AlN (aluminium nitride), Ca_Al–H_i center, charge 0, atom: Ca with 5 N at 2.19 to 2.94 Å, part of the defect
functional: r²SCAN ΔSCF
remark: such values missed their lab check, which had only other elements
core-level Ca 2p binding-energy shift (relative to Ca on Al's site at charge -1): 1.13 eV
initial-state part of the Ca 2p shift (relative to Ca on Al's site at charge -1): 1.12 eV
final-state (screening) part of the Ca 2p shift (relative to Ca on Al's site at charge -1): 0.01 eV

wurtzite ZnS containing 16.7 at.% cadmium relative to total cations, stress-free, one quasi-random Zn40Cd8S48 cell, uniform polarization reversal through the layered hexagonal structure
functional: LDA
remark: not checked against measurements
switching barrier: 332.4 meV per formula unit
energy of the reversed state relative to the start, with the dopants left in place: 0.1 meV per formula unit
spontaneous polarization (half the charge switched along c): 64.0 μC/cm²

substitutional Rh at a top-layer Ni site of the Ni-terminated δ-Ni2Si(100) surface, axes b < a < c
functional: RPBE on rescaled rev-vdW-DF2 geometries
remark: the same calculation in rev-vdW-DF2 missed its lab check on pure metals; the clean slab may be magnetic; run without spin, though it may be magnetic
substitution energy (Rh taken from solid Rh, Ni returned to ferromagnetic solid Ni): -0.25 eV

fluorinated monoclinic ZrO2(-111), with 18.0 F per nm², reaction Zr* + 4 F* + HNMe2(g) → Zr vacancy + ZrF3(NMe2)(g) + HF(g) at a top Zr atom (originally bonded to 6 F; already out on the surface, 6.4 Å from its lattice site), in a rebuilt form of the surface, 1.33 nm² cell
functional: ωB97M-V//r²SCAN+rVV10
remark: r2SCAN+rVV10 missed its lab check on which materials etch; the surface has many rebuilt forms, and lower ones may exist; the surface is metastable, as it has a lower form
overall reaction energy per atom removed: 3.68 eV

cubic diamond (carbon), point defect W_C, net spin 0 μB at charge -2 and 1 μB at charge -3
functional: r²SCAN
remark: an unsure charge correction; one charge would lose its carrier to a band; such values missed their lab check
relaxation energy (charge -2, from the geometry of charge -3): 0.39 eV
Huang Rhys factor (charge -2, from the geometry of charge -3): 11
effective phonon energy (charge -2, along the -2/-3 configuration coordinate): 35 meV
relaxation energy (charge -3, from the geometry of charge -2): 0.49 eV
Huang Rhys factor (charge -3, from the geometry of charge -2): 16
effective phonon energy (charge -3, along the -2/-3 configuration coordinate): 30 meV

amorphous oxide of In and Ga in the atomic ratio 3:1, O atom (bonded to 4 In; 2.45 Å from the defect) at interstitial H (charge -1; as H on metal; nearest metals In at 1.8 Å, In at 2.1 Å, In at 2.3 Å, In at 2.8 Å and In at 3.5 Å)
functional: LAK on r²SCAN geometries
remark: such values missed their lab check; a learned potential made the glass; usually not the lowest form at this charge; the sign means little, as η is near 1
quadrupole coupling C_Q of ¹⁷O: 1.40 MHz

amorphous Si36O75H6 cell representing SiO2 with one OH per six silicon atoms, one Cl2 molecule, at one cell's bottleneck, in a ring of 11 Si and 11 O atoms, centred 2.07 Å from the nearest atom of the undisturbed glass, closest contact Cl to O 2.68 Å, at the transition state
functional: r²SCAN+rVV10
remark: the glass is a bond-switching model; counted from a lower form of the glass; a lower path may be missing
Bader charge of the molecule: 0.01 e
bond length in the molecule: 1.965 Å
largest displacement of an atom of the glass: 1.47 Å
strain energy of the glass: 1.39 eV

Si(111) surface with each topmost Si atom bonded to one Br atom, etch step (*Si)3SiBr + NH3(g) → (*Si)3Si(NH2) + HBr(g) (NH3 replacing Br), 1.15 nm² cell
functional: transition-state theory on HSE06-D3(BJ)//r²SCAN+rVV10 with a CCSD(T) cluster correction
remark: r2SCAN+rVV10 missed its lab check on barriers
log10 of the rate of crossing the barrier in s⁻¹ (from the gas at 1 Torr, per free site, 25 °C): -24.3
log10 of the rate of crossing the barrier in s⁻¹ (from the gas at 1 Torr, per free site, 250 °C): -13.4
log10 of the rate of crossing the barrier in s⁻¹ (from the gas at 1 Torr, per free site, 600 °C): -7.5
log10 of the rate constant of crossing the barrier in s⁻¹ (from the adsorbed state, 25 °C): -17.9